Mg substituting for Li in Li2LaAlO4 (I-42m) (1 in 8) was studied in r²SCAN, where its calculated largest spacing between adjacent energy levels near the Fermi level equals 5.016 eV and its calculated HOMO-LUMO gap equals 0.000 eV. the Ca-Ir-Sn compound CaIr2Sn2 (P4/nmm) was studied in HSE06, where its N(E) within ~0.4 eV of EF equals 0.376 states/eV per atom. Within WC, the (010) surface of Pt3Ni4 (Immm) (8.9 Å film) (remark: doubtful: it includes the strain energy of another functional's geometry) is found to have a surface energy σ of 2.73 J/m^2. Within PBEsol, the (110) surface of Rh-Ag-Zn compound RhAg3Zn4 (P4/mmm) (film thickness 8.6 Å) is found to have a surface energy σ of 1.31 J/m^2. Neutral Ti on the Zr site (TiZr) in Zr-Ti-Al compound Zr2Ti3Al (P-62c) (36-atom supercell, elemental reference states) was studied in SCAN+rVV10 (remark: doubtful: it includes the strain energy of another functional's geometry), where its formation energy E_f equals 0.17 eV. Within PBEsol, a W substitutional on Ta (WTa) in tantalum niobium molybdenum phosphide (TaNbMoP3) (P3m1) (1 out of 4) is found to have a N(E) within ~0.4 eV of EF of 0.369 states/eV per atom. Mn substituting for Ta (site 3 of 4) in Ta4V2C3 (P3m1) (1 in 16) was studied in PET-OMat-S (machine-learned potential), where its ΔE_sub equals 1.14 eV. An Al substitutional on Si (AlSi) in cerium silicide (CeSi2) (I4_1/amd) (1 out of 20) was studied in PBEsol, where its ΔE_sub equals 0.42 eV.